Simulation summary

a fit to the RPA's screening (on r2SCAN's bands) predicts that huttonite (ThSiO4) has an inverse range of the screening of 1.44 Å⁻¹. a fit to the RPA's screening (on r2SCAN's bands) gives InGa2P3 (Cc) an inverse range of the screening of 1.23 Å⁻¹. a fit to the RPA's screening (on r2SCAN's bands) predicts that Ca3GeN3 (R-3) has an inverse range of the screening of 1.30 Å⁻¹. a fit to the RPA's screening (on r2SCAN's bands) predicts that Cd2UO5 (C2/c) has an inverse range of the screening of 1.39 Å⁻¹. a fit to the RPA's screening (on r2SCAN's bands) predicts that sulvanite-type Cu3VTe4 (P-43m) has an inverse range of the screening of 1.22 Å⁻¹. a fit to the RPA's screening (on r2SCAN's bands) predicts that CuGa2AsTe2 (I-4m2) has an inverse range of the screening of 1.18 Å⁻¹. a fit to the RPA's screening (on r2SCAN's bands) predicts that Cu2CdSiSe4 (P-42m) has an inverse range of the screening of 1.23 Å⁻¹. a fit to the RPA's screening (on r2SCAN's bands) predicts that CuSi2P3 (Cc) has an inverse range of the screening of 1.28 Å⁻¹. a fit to the RPA's screening (on r2SCAN's bands) predicts that Th3N4 (R-3m) has an inverse range of the screening of 1.42 Å⁻¹. a fit to the RPA's screening (on r2SCAN's bands) gives LaNb7O12 (P21/c) an inverse range of the screening of 1.40 Å⁻¹. a fit to the RPA's screening (on r2SCAN's bands) gives CaCd2Se3 (Cc) an inverse range of the screening of 1.15 Å⁻¹. a fit to the RPA's screening (on r2SCAN's bands) predicts that BaSrPb2O6 (Pmc21) has an inverse range of the screening of 1.32 Å⁻¹. a fit to the RPA's screening (on r2SCAN's bands) gives MgHgSi2P4 (I-4) an inverse range of the screening of 1.23 Å⁻¹. a fit to the RPA's screening (on r2SCAN's bands) predicts that defect chalcopyrite HgGa2Te4 (I-4) has an inverse range of the screening of 1.15 Å⁻¹. a fit to the RPA's screening (on r2SCAN's bands) predicts that Ca2TeSe (R3m) has an inverse range of the screening of 1.10 Å⁻¹. a fit to the RPA's screening (on r2SCAN's bands) gives M-type LuTaO4 (C2/c) an inverse range of the screening of 1.48 Å⁻¹.